Calculated properties

formula	space group	system	theory	remark	result
orthorhombic hafnium(IV) oxide (HfO2)	Pca21, no. 29	interstitial hydrogen atom complexed with a fluorine atom occupying an oxygen lattice site (H(i)–F(O)), charge -1, spin 1/2, on the O site with 3 Hf at a mean 2.10 Å, about C1 symmetry, nucleus: O with 3 Hf at 2.07 to 2.15 Å, 2.07 Å from the atom with the most spin	r²SCAN on HSE06 geometries	this charge is never the stable one; the electron may be partly the host's own	C_Q(¹⁷O) 1.72 MHz; net spin within the atom's Voronoi cell 0.065 electrons
baddeleyite (zirconium(IV) oxide)	-	oxygen vacancy complexed with a chlorine atom occupying an oxygen lattice site (V(O)–Cl(O)), charge 0, spin 1/2, on the O site with 3 Zr at a mean 2.09 Å and the O site with 3 Zr at a mean 2.09 Å, about C1 symmetry, nucleus: O with 4 Zr at 2.11 to 2.29 Å, 2.11 Å from the atom with the most spin	r²SCAN on HSE06 geometries	-	C_Q(¹⁷O) -0.36 MHz; net spin within the atom's Voronoi cell 0.072 electrons
alpha-aluminum(III) oxide	-	zinc atom occupying an aluminum lattice site complexed with a hafnium atom occupying an aluminum lattice site (Zn(Al)–Hf(Al)), charge +1, spin 1/2, about C1 symmetry, nucleus: O with 4 Al at 1.86 to 1.99 Å, 2.4 Å from the atom with the most spin	r²SCAN on HSE06 geometries	HSE06, which gave the structure, may spread the hole too far	C_Q(¹⁷O) 2.51 MHz; net spin within the atom's Voronoi cell 0.079 electrons
zinc monoxide (ZnO)	-	manganese atom occupying a zinc lattice site (Mn(Zn)), charge 0, spin 5/2, about C3v symmetry, nucleus: O with 4 Zn at 1.97 to 1.98 Å, 4.97 Å from the atom with the most spin, mean of 9 alike	r²SCAN on HSE06 geometries	-	C_Q(¹⁷O) -0.11 MHz; net spin within the atom's Voronoi cell 0.002 electrons
hafnium zirconate (HfZrO4)	Pc, no. 7	oxygen vacancy complexed with a gallium atom occupying a hafnium lattice site (V(O)–Ga(Hf)), polar orthorhombic phase, Hf and Zr in alternate (001) planes, charge 0, spin 1/2, on the O site with 2 Hf and 1 Zr at a mean 2.11 Å, about C1 symmetry, nucleus: O with 1 Ga at 1.99 Å and 2 Zr at 2.01 to 2.13 Å, 1.99 Å from the atom with the most spin	r²SCAN on HSE06 geometries	this charge is never the stable one	C_Q(¹⁷O) -2.46 MHz; net spin within the atom's Voronoi cell 0.044 electrons
tetragonal rutile tin(IV) oxide	-	osmium atom occupying a tin lattice site (Os(Sn)), charge +1, spin 3/2, about D2h symmetry, nucleus: O with 3 Sn at 2.05 to 2.08 Å, 3.79 Å from the atom with the most spin, mean of 4 alike	r²SCAN on HSE06 geometries	-	C_Q(¹⁷O) 6.47 MHz; net spin within the atom's Voronoi cell 0.014 electrons
low quartz (silicon(IV) oxide)	-	interstitial potassium atom complexed with a gallium atom occupying a silicon lattice site (K(i)–Ga(Si)), charge +1, spin 1/2, about C1 symmetry, nucleus: O with 1 Si at 1.69 Å and 1 Ga at 1.93 Å, with the most spin	r²SCAN on HSE06 geometries	HSE06, which gave the structure, may spread the hole too far	C_Q(¹⁷O) -8.53 MHz; net spin within the atom's Voronoi cell 0.608 electrons
zircon-type ZrSiO4	-	interstitial hydrogen atom complexed with a fluorine atom occupying an oxygen lattice site (H(i)–F(O)), charge -1, spin 1/2, about C1 symmetry, nucleus: O with 1 Si at 1.61 Å and 2 Zr at 2.20 to 2.23 Å, 2.23 Å from the atom with the most spin	PBEsol on HSE06 geometries	the sign means little, as η is near 1	C_Q(¹⁷O) -2.39 MHz